Relaxed structures from a DFT study of a Si vacancy near the interface of SiO2 on Si0.5Ge0.5(001) strained to Si

They can include metastable forms and reference structures, such as a clean host or a free molecule. Learned potentials proposed many of the starting structures, and made any amorphous part.

A periodic cell (Ge88H12O138Si177, charge -2), relaxed in HSE06:
415
Lattice="10.8886 10.8886 0 -10.8886 10.8886 0 0.5626 0.159 30.5215" pbc="T T T"
O -8.023 8.159 0.149
O 2.863 8.157 0.143
O -2.519 2.667 0.272
O -2.511 13.552 0.276
Si 1.699 7.076 0.6
Si -6.951 9.317 0.642
Si 3.94 9.311 0.633
Si -6.475 15.043 0.631
Si 4.402 15.047 0.631
Si 1.702 17.966 0.604
Si -9.567 12.11 0.707
Si 1.323 12.11 0.713
Si -3.379 7.339 0.786
Si -1.738 9.102 0.752
Si -3.599 12.419 0.78
Si 7.282 12.423 0.776
Si -3.378 18.229 0.782
Si -1.742 19.997 0.753
Si -1.451 3.777 0.863
Si -1.441 14.665 0.861
Si 2.818 5.397 1.88
Si 2.819 16.293 1.887
Si -2.581 5.486 2.029
Ge -5.265 8.219 1.956
Ge 0.136 8.218 1.977
Ge 5.623 8.217 1.952
Si -8.088 10.861 2.02
Si 2.809 10.859 2.015
Ge 5.704 13.671 2.047
Si -2.576 16.376 2.02
Ge 0.134 19.111 1.971
Si -2.594 10.813 2.132
Si 8.285 10.817 2.129
Ge -5.176 13.67 2.052
Ge 0.11 2.617 2.177
Ge 0.122 13.514 2.181
Ge -6.679 6.766 3.333
Ge 4.21 6.763 3.326
Si 1.543 4.07 3.39
Ge -1.175 6.784 3.449
Si -9.403 9.536 3.442
Si 1.493 9.537 3.44
Ge -6.681 12.27 3.37
Ge 4.211 12.268 3.37
Si 1.549 14.967 3.399
Ge -1.176 17.678 3.444
Si -3.886 4.14 3.48
Si -4.002 9.545 3.489
Si 6.882 9.546 3.487
Si -3.876 15.034 3.478
Ge -1.255 12.154 3.574
Ge 9.623 12.15 3.575
Si -8.021 8.168 4.767
Si -2.586 8.183 4.812
Si 2.875 8.167 4.764
Si -8.008 13.646 4.806
Si 2.889 13.647 4.807
Ge -5.327 16.315 4.844
Ge 5.553 16.308 4.849
Si -2.587 19.077 4.81
Si -2.58 2.754 4.87
Ge 0.183 5.38 4.855
Ge 0.156 10.8 4.94
Ge -5.355 10.891 4.872
Ge 5.537 10.893 4.876
Si -2.572 13.647 4.866
Ge 0.179 16.279 4.852
Ge 0.145 21.685 4.94
Ge -3.917 6.802 6.236
Ge 1.573 6.796 6.23
Si -6.737 9.511 6.223
Si 4.16 9.509 6.225
Ge -9.341 12.254 6.24
Ge 1.558 12.263 6.242
Si -6.696 14.969 6.243
Ge -3.912 17.703 6.239
Ge 1.561 17.691 6.236
Si -1.225 4.057 6.258
Si -1.275 9.481 6.279
Ge -3.929 12.273 6.257
Ge 6.963 12.265 6.272
Si -1.223 14.957 6.257
Si 4.192 14.96 6.262
Si -1.281 20.367 6.288
Si -2.582 5.39 7.632
Ge -5.326 8.196 7.63
Ge 0.146 8.156 7.647
Ge 5.573 8.207 7.645
Si -8.043 10.845 7.648
Si 2.855 10.849 7.646
Si -2.579 16.29 7.635
Ge 0.15 2.73 7.673
Si 2.877 5.412 7.663
Si -2.597 10.857 7.652
Si 8.294 10.851 7.674
Ge 0.156 13.63 7.667
Ge 5.588 13.646 7.687
Ge -5.311 13.654 7.664
Si 2.855 16.293 7.664
Ge 0.138 19.049 7.664
Ge -1.244 6.754 9.041
Si -3.948 9.529 9.038
Si 1.514 9.522 9.041
Ge -6.71 12.245 9.034
Si 1.55 4.061 9.056
Ge 4.207 6.807 9.077
Si 6.954 9.526 9.076
Ge -1.259 12.247 9.064
Ge 4.194 12.227 9.058
Ge 9.638 12.228 9.092
Si -3.906 14.978 9.059
Si 1.529 14.961 9.082
Si 7.004 14.964 9.085
Ge -1.246 17.648 9.066
Ge 4.18 17.692 9.063
Si 1.506 20.412 9.061
Si -2.602 8.161 10.392
Si 8.289 8.152 10.441
Ge -5.333 10.864 10.441
Si 2.884 2.745 10.469
Ge 0.151 5.371 10.453
Si 2.848 8.213 10.458
Ge 0.132 10.843 10.46
Ge 5.572 10.862 10.497
Si -2.597 13.635 10.476
Si 2.877 13.622 10.465
Si 8.326 13.628 10.522
Ge -5.281 16.298 10.483
Ge 0.123 16.259 10.506
Ge 5.591 16.301 10.456
Si 2.835 19.085 10.47
Ge 0.155 21.74 10.51
Ge 1.541 6.773 11.831
Si -1.306 9.492 11.796
Si 9.609 9.476 11.834
Si -1.174 4.046 11.921
Ge -3.918 6.814 11.852
Si 4.179 9.527 11.894
Si -6.746 9.573 11.851
Ge -9.29 12.231 11.902
Ge 1.551 12.228 11.86
Ge -3.982 12.275 11.855
Ge 6.943 12.261 11.928
Si -1.283 14.948 11.928
Si -6.66 14.955 11.877
Si 4.227 14.95 11.866
Ge -3.898 17.682 11.913
Ge 1.524 17.669 11.888
Si -2.589 5.39 13.226
Si 2.933 5.461 13.242
Ge 0.061 8.13 13.171
Ge -5.32 8.267 13.199
Si -2.681 10.797 13.169
Si 8.268 10.78 13.237
Ge 5.546 8.166 13.289
Si 2.862 10.867 13.318
Ge 0.153 13.591 13.267
Si 2.922 16.288 13.26
Ge 0.06 19.02 13.271
Ge 0.279 2.75 13.355
Si -7.938 10.919 13.372
Ge -5.383 13.575 13.352
Ge 5.554 13.663 13.389
Si -2.627 16.263 13.373
Si 1.479 9.413 14.541
Ge -1.287 12.099 14.521
Ge 9.677 12.137 14.541
Ge -1.383 6.842 14.637
Si 1.589 14.941 14.63
Ge 4.263 17.745 14.622
Si 1.493 20.375 14.567
Si 1.666 4.2 14.726
Si 6.923 9.487 14.689
Si -4.054 9.623 14.685
Si 7.036 15.012 14.734
Ge 4.33 6.682 14.766
Ge 4.161 12.254 14.832
Si -3.979 14.913 14.766
Ge -1.289 17.657 14.783
Ge -6.937 12.529 14.936
Si 0.067 10.677 15.846
Ge 0.074 5.487 15.933
Si 2.818 8.124 15.936
Si 0.115 21.64 15.939
Si -2.701 8.258 16.019
Si -2.545 13.493 15.968
Si 8.411 13.537 15.969
Si 2.814 19.069 15.979
Ge -5.068 5.696 16.095
Ge 0.249 16.263 16.058
Si 8.144 8.108 16.158
Ge 5.617 10.845 16.175
Ge -5.35 11.041 16.159
Si 3.002 13.865 16.209
Ge -5.458 15.866 16.461
O 1.075 11.732 16.589
Si 3.077 4.026 16.701
O -9.734 11.773 16.696
Si -0.737 3.646 17.174
Si -0.819 14.486 17.184
Si 1.651 6.597 17.266
Si -6.884 9.629 17.349
Si -1.448 9.685 17.312
Si 4.229 15.476 17.331
Si 3.983 9.542 17.358
Si 9.402 9.698 17.35
Si 7.32 12.036 17.39
Si 1.836 17.459 17.369
Si -3.548 12.014 17.489
O 2.677 5.383 17.609
Si 1.002 2.15 17.695
O 2.472 2.853 17.735
Ge -3.94 7.162 17.747
Si 0.782 12.881 17.691
O 2.276 13.531 17.694
Ge 6.755 6.873 17.765
O -2.454 10.849 17.863
O 8.416 10.913 17.881
O 3.072 16.509 17.887
O -5.123 14.755 17.96
H -7.834 10.492 18.104
H 3.089 10.509 18.056
H -1.166 4.037 18.531
H -1.227 14.912 18.533
O -0.919 8.894 18.649
O 5.023 14.843 18.607
O 1.096 7.188 18.681
O 6.808 12.877 18.696
O 1.113 18.082 18.687
O -0.866 19.865 18.688
Si 5.327 8.444 18.879
Si -5.522 8.556 18.859
O -3.801 12.76 18.929
O 0.308 12.126 19.042
O 0.49 1.468 19.087
Si -4.344 14.27 19.242
Si 6.333 14.275 19.349
O -3.328 4.451 19.391
Si -0.254 7.637 19.419
Si -0.229 18.571 19.428
O -1.287 6.381 19.497
O -1.282 17.341 19.485
Si -2.871 6.004 19.627
O -4.878 9.829 19.704
O 5.947 9.752 19.706
O -3.125 15.282 19.671
Si -2.845 16.889 19.697
O -6.098 7.549 20.038
O 4.678 7.503 20.07
O -5.309 14.184 20.541
Si 0.057 1.317 20.62
Si 0.041 12.142 20.624
O 0.178 8.135 20.898
O 9.34 12.063 20.909
O 5.864 13.987 20.855
O 0.222 19.064 20.905
O -1.536 12.095 21.026
O -6.191 11.749 21.113
O -3.174 6.302 21.212
Si 5.661 10.373 21.173
Si -5.228 10.461 21.152
O -10.167 10.83 21.196
O 0.702 10.782 21.226
O 4.681 11.658 21.224
O 0.695 13.498 21.176
O -3.117 17.323 21.266
O 0.547 2.651 21.357
O 3.159 2.933 21.503
Si -6.211 13.314 21.533
O 3.282 13.836 21.506
Si -6.302 7.74 21.631
Si 4.555 7.677 21.669
Si 4.742 13.203 21.697
Si 0.039 9.436 21.836
O -3.852 10.928 21.842
O 7.064 10.873 21.775
Si 0.085 20.373 21.835
O 1.642 15.863 21.887
O 1.571 4.997 21.959
O -5.992 9.292 21.997
O -1.549 9.691 22.05
Si 8.612 11.148 22.04
O 3.074 18.185 21.988
Si 1.743 3.376 22.138
O 3.035 7.305 22.071
O 4.949 9.207 22.053
O 9.393 9.735 22.093
Si -2.288 11.129 22.091
Si 1.815 14.242 22.052
O 5.528 6.695 22.501
O -5.325 6.803 22.512
Si -3.864 6.143 22.666
Si -3.847 17.055 22.678
Si 2.36 16.989 22.798
Si 2.317 6.103 22.865
O -5.603 13.488 23.033
O -3.958 4.591 23.137
O -3.847 15.486 23.107
O 5.238 13.379 23.233
O 0.748 9.171 23.255
O 0.808 20.099 23.25
O 8.732 11.861 23.483
O 3.459 5.261 23.639
O -2.103 11.752 23.566
O 1.553 13.739 23.562
O 3.495 16.173 23.615
O 1.558 2.887 23.663
O -3.094 6.952 23.844
O 1.348 17.614 23.885
O -3.177 17.882 23.905
O 1.333 6.722 23.981
Si -4.662 14.39 23.979
Si 6.195 14.377 24.074
H 1.976 14.179 24.303
H 2.04 3.317 24.373
Si 0.686 18.989 24.409
Si 0.671 8.111 24.46
O -0.844 18.674 24.739
O -0.846 7.807 24.843
O -3.69 13.413 24.821
Si 8.123 12.114 24.945
O 7.232 13.463 24.907
Si -2.795 12.08 24.972
Si 3.962 5.107 25.148
O -5.547 15.177 25.089
Si 3.924 16.003 25.147
Si -2.283 7.229 25.211
O 5.304 15.182 25.162
Si -2.27 18.142 25.211
O -3.704 10.81 25.448
O 7.234 10.825 25.416
O 1.412 8.717 25.742
O 1.397 19.53 25.738
O 4.146 6.554 25.824
O 2.72 15.127 25.804
O 4.091 17.442 25.841
O 2.786 4.235 25.855
O 9.37 12.363 25.947
O -2.134 5.827 26.023
O -1.591 12.369 26.013
O -2.105 16.744 26.032
O -2.966 8.354 26.165
O 8.002 8.401 26.187
O -5.466 8.844 26.233
O 5.482 8.841 26.211
Si -4.015 9.558 26.431
Si 6.919 9.583 26.416
H -8.036 10.601 26.395
H 2.888 10.649 26.428
O 0.802 2.684 26.678
O 0.779 13.559 26.66
Si -6.335 7.656 26.928
Si 4.593 7.667 26.907
Si -8.736 9.427 26.926
Si 2.186 9.467 26.938
Si -0.704 2.234 27.108
Si 2.074 3.562 27.136
Si -0.723 13.126 27.133
Si 2.045 14.455 27.107
O -1.5 3.609 27.467
Si -1.881 5.19 27.487
O -7.648 8.373 27.548
O 3.279 8.393 27.517
O -1.487 14.52 27.487
Si -1.875 16.1 27.497
O -7.716 13.505 27.841
O 3.162 13.531 27.812
O -3.971 10.168 27.938
O 6.927 10.21 27.917
O -5.553 15.06 27.914
O 5.339 15.058 27.924
O -5.456 6.847 28.034
O 5.444 6.856 28.032
O 1.079 20.813 28.033
O 1.657 4.747 28.136
O 1.121 9.947 28.063
O 1.629 15.643 28.104
O -0.658 6.021 28.182
O -0.668 16.935 28.212
O -3.246 5.37 28.329
O 10.344 12.046 28.317
O -0.532 12.053 28.34
O -5.457 12.361 28.276
O 5.396 12.363 28.286
O -3.25 16.263 28.323
Si -6.271 13.732 28.523
Si 4.595 13.742 28.522
Si -4.831 16.355 28.598
Si 6.06 16.352 28.603
Si 11.024 10.759 29.048
Si -4.706 11.124 29.017
Si 6.174 11.134 29.009
Si 0.605 5.526 29.075
Si 0.144 10.759 29.066
Si 0.606 16.417 29.077
O -0.956 9.739 29.691
O 9.925 9.755 29.697
O 1.428 6.714 29.795
O -5.778 10.232 29.841
O 5.119 10.214 29.827
O 1.445 17.592 29.796
H -3.106 7.251 29.879
H -3.105 18.144 29.874
O -3.613 11.792 29.991
O 7.261 11.805 29.986
O 0.009 4.489 30.144
O -6.444 14.054 30.098
O 4.408 14.073 30.096
O 0.024 15.368 30.142
H 2.493 13.149 30.241
O -5.097 16.278 30.2
O 5.792 16.277 30.205
H 2.511 2.287 30.271
O -9.911 11.246 30.33
O 0.951 11.236 30.375
